DFT results

an estimate of Eu²⁺'s light (r2SCAN+U ΔSCF and a learned potential's force constants) gives RbKS in Pnma, #62 an estimated ΔE_Stokes(Eu²⁺) of 0.28 eV and an estimated Eu²⁺ emission bandwidth at 300 K of 206 meV.

an estimate of Eu²⁺'s light (r2SCAN+U ΔSCF and a learned potential's force constants) gives K2SiF6 in R-3m, #166 an estimated ΔE_Stokes(Eu²⁺) of 0.24 eV and an estimated Eu²⁺ emission bandwidth at 300 K of 190 meV.